r2SCAN on HSE06 geometries predicts that palladium replacing aluminum in w-aluminium nitride (charge +1, spin 1, about C3v symmetry, nucleus: Al with 4 N at 1.88 to 1.98 Å, 4.82 Å from the atom with the most spin) has an aluminum-27 nuclear quadrupole coupling eQV_zz/h of 7.00 MHz and a site spin magnetisation (Voronoi-cell integration) of 0.000 electrons. DD-PBE0 on HSE06 geometries predicts that a pair made of calcium replacing aluminum and chlorine replacing oxygen in sapphire (aluminum(III) oxide) (charge +1, spin 1/2, about C1 symmetry, nucleus: Al with 6 O at 1.85 to 1.97 Å, 1.87 Å from the atom with the most spin) (remark: the sign means little, as η is near 1) has an aluminum-27 nuclear quadrupole coupling eQV_zz/h of -1.23 MHz.